r2SCAN+rVV10//rev-vdW-DF2 gives NH3(ads) → NH2(ads) + H(ads) on Ru(10-15) at a C2H5 precoverage of 5.9 nm⁻² (1.35 nm² cell) (remark: the same calculation in rev-vdW-DF2 missed its lab check on clean surfaces' barriers; the layer has a lower arrangement that the search missed; the layer rearranges into a higher form than its reference, and a lower one may exist; the search may have missed a lower arrangement of the layer) a reaction barrier measured from the adsorbed reactant of 0.89 eV and a transition-state energy relative to that on the clean surface, both referenced to the gas phase of 0.59 eV.

r2SCAN+rVV10//rev-vdW-DF2 gives the dissociation of adsorbed SiHI2 into adsorbed SiHI and I on Mo(111) (remark: the same calculation in rev-vdW-DF2 missed its lab check; the saddle is mainly another motion than the bond's breaking; a reactant or product has no intact minimum; further bonds break past the saddle) a reaction barrier measured from the adsorbed reactant of 0.04 eV.